Calculated properties

LiMn6In3Sb3 in P-6m2; GGA-PBEsol; formation energy 0.0 eV/atom
MgAg$_2$SiO$_4$ in P-3m1, no. 164; GGA-PBE; formation energy -1.3 eV/atom
K2NiF4-type dirubidium manganese tetrafluoride; GGA-PBEsol; formation energy -2.6 eV/atom
C$_3$Si$_5$ in Cmm2, no. 35; r²SCAN; formation energy 0.5 eV/atom